Computed values

Crystal  Symmetry  Theory  Result
Li2AgTiF8  #65  r²SCAN  volume 12 Å³/atom
Rb2KCo2F7  Imm2  r2SCAN+U  nearest neighbours (Co–F) 2.03 Å; nearest neighbours (Rb–F) 2.83 Å; nearest neighbours (K–F) 2.85 Å
LaMgPdGa2  #44  r²SCAN  reflectance (450 nm) 50 %; reflectance (550 nm) 53 %; reflectance (633 nm) 59 %; reflectance (650 nm) 59 %
Ti6Fe7Al16  #225  r²SCAN  mean Bader basin volume (Ti) 12.6 Å³; mean Bader basin volume (Fe) 24.8 Å³; mean Bader basin volume (Al) 10.5 Å³